LAK on r2SCAN geometries run on amorphous 1:3:6 indium-gallium-zinc oxide, Zn atom (bonded to 4 O; 3.36 Å from the defect) at an O vacancy (charge +2; the missing O was bonded to 1 Ga and 3 Zn; nearest metals Zn at 2.2 Å, Ga at 2.5 Å, Zn at 2.6 Å, Zn at 2.7 Å and Zn at 3.4 Å) (remark: such values missed their lab check; a learned potential made the glass) finished: zinc-67 quadrupolar coupling C_Q = 38.1 MHz